polar orthorhombic (Pca21) HfO2 with Y on 6.25% of the cation sites and Nb on 6.25% of the cation sites, (001) film at +2% biaxial strain, one quasi-random Hf28Y2Nb2O64 cell, single domain, axis 1 the long one and 3 along the polarization as counted from fluorite by DFT-r2SCAN (remark: not checked against measurements) → effective piezoelectric coefficient d33,f of a clamped film along the film normal -6.60 pm/V
polar orthorhombic (Pca21) ZrO2 with Gd on 12.5% of the cation sites and compensating vacancies on 3.12% of the O sites, single-domain (111) epitaxial film at 0% in-plane biaxial strain, single Zr28Gd4O62 SQS, 1 ∥ long axis, 3 ∥ polarization defined relative to the fluorite phase by r2SCAN+rVV10 (remark: not checked against measurements; a more distorted form of the stress-free polar phase is lower; functionals disagree widely) → effective piezoelectric coefficient d33,f of a clamped film along the film normal -0.42 pm/V
polar orthorhombic (Pca21) ZrO2 with Ba on 3.12% of the cation sites and compensating vacancies on 1.56% of the O sites, single-domain (001) epitaxial film at -3% in-plane biaxial strain, single Zr31BaO63 SQS, 1 ∥ long axis, 3 ∥ polarization defined relative to the fluorite phase by r2SCAN+rVV10 (remark: not checked against measurements; functionals disagree widely) → effective piezoelectric coefficient d33,f of a clamped film along the film normal -1.84 pm/V
polar orthorhombic Hf0.5Zr0.5O2 with Si substituting for 6.25% of the cations, single-domain (111) epitaxial film at -2% in-plane biaxial strain, single Hf15Zr15Si2O64 SQS, 1 ∥ long axis, 3 ∥ polarization defined relative to the fluorite phase by DFT-r2SCAN (remark: not checked against measurements) → effective piezoelectric coefficient d33,f of a clamped film along the film normal -20.38 pm/V
polar orthorhombic (Pca21) Hf0.5Zr0.5O2, (001) film at 0% biaxial strain, one quasi-random Hf16Zr16O64 cell, single domain, axis 1 the long one and 3 along the polarization as counted from fluorite by DFT (LDA) (remark: not checked against measurements) → effective piezoelectric coefficient d33,f of a clamped film along the film normal -4.16 pm/V
polar orthorhombic (Pca21) HfO2 with Y on 12.5% of the cation sites and compensating vacancies on 3.12% of the O sites, single-domain (001) epitaxial film at 0% in-plane biaxial strain, single Hf28Y4O62 SQS, 1 ∥ long axis, 3 ∥ polarization defined relative to the fluorite phase by DFT (LDA) (remark: not checked against measurements) → effective piezoelectric coefficient d33,f of a clamped film along the film normal -1.94 pm/V
wurtzite AlN doped with 8.33% La on the cation sites, (0001) film, -2% biaxial strain, one Al44La4N48 SQS, single-domain by r2SCAN+rVV10 (remark: this method missed its lab check) → effective piezoelectric coefficient d33,f of a clamped film along the film normal 3.07 pm/V
wurtzite AlN co-doped with Ca (8.33% of cation sites) and Si (8.33% of cation sites), (0001) film, +2% biaxial strain, one Al40Ca4Si4N48 SQS, single-domain by r2SCAN+rVV10 (remark: this method missed its lab check) → effective piezoelectric coefficient d33,f of a clamped film along the film normal 6.69 pm/V
wurtzite AlN with Gd on 16.7% of the cation sites, (0001) film at -1% biaxial strain, one quasi-random Al40Gd8N48 cell, single domain by r2SCAN+rVV10 (remark: this method missed its lab check) → effective piezoelectric coefficient d33,f of a clamped film along the film normal 4.34 pm/V
polar orthorhombic ZrO2 with Ti substituting for 6.25% of the cations, single-domain (001) epitaxial film at -2% in-plane biaxial strain, single Zr30Ti2O64 SQS, 1 ∥ long axis, 3 ∥ polarization defined relative to the fluorite phase by r2SCAN+rVV10 (remark: not checked against measurements) → effective piezoelectric coefficient d33,f of a clamped film along the film normal -2.57 pm/V
wurtzite GaN doped with 16.7% Lu on the cation sites, (0001) film, 0% biaxial strain, one Ga40Lu8N48 SQS, single-domain by DFT-r2SCAN (remark: the same calculation in r2SCAN+rVV10 missed its lab check) → effective piezoelectric coefficient d33,f of a clamped film along the film normal 4.03 pm/V
polar orthorhombic ZrO2 with Ti substituting for 12.5% of the cations, single-domain (001) epitaxial film at +2% in-plane biaxial strain, single Zr28Ti4O64 SQS, 1 ∥ long axis, 3 ∥ polarization defined relative to the fluorite phase by DFT (LDA) (remark: not checked against measurements) → effective piezoelectric coefficient d33,f of a clamped film along the film normal -8.22 pm/V